DFT results

r²SCAN run on wurtzite BeO, vacancy–hydrogen defect pair (V(O)–H(i)), defect charge of -3 (remark: such values missed their lab check, which had only other elements; functionals differ on Be's initial-state shifts) finished: Be 1s binding energy shift relative to defect-free bulk in the initial-state approximation (single atom 1.3 Å from the defect centre) = -4.33 eV, Be 1s binding energy shift relative to defect-free bulk in the initial-state approximation (single atom 1.4 Å from the defect centre) = -1.96 eV, Be 1s binding energy shift relative to defect-free bulk in the initial-state approximation (single atom 1.8 Å from the defect centre) = -2.64 eV, Be 1s binding energy shift relative to defect-free bulk in the initial-state approximation (single atom 1.9 Å from the defect centre) = -1.85 eV, Be 1s binding energy shift relative to defect-free bulk in the initial-state approximation (single atom 2.5 Å from the defect centre) = -1.60 eV, beryllium 1s initial-state core-level shift (CLS) in binding energy with respect to the pristine crystal, for the one atom with the lower value among 2 inequivalent types 2.7 Å from the center of the defect = -2.65 eV